DFT results

We ran LDA on AgHfMgZr (space group No. 99) and found that its ΔH_f is -0.13 eV atom⁻¹.

When GeNaP (space group No. 186) is calculated with revTPSS, the ΔH_f is -0.33 eV atom⁻¹.

We ran LDA on chalcopyrite CdSnAs2 (space group I-42d) and found that its ΔH_f is -0.09 eV atom⁻¹. In experiments on CdSnAs2 (I-42d), the formation enthalpy is -60.7 kJ/mol.

When Al6CuNi5 (space group Immm) is calculated with SevenNet-0 (machine-learned potential), the ΔH_f is -0.47 eV atom⁻¹.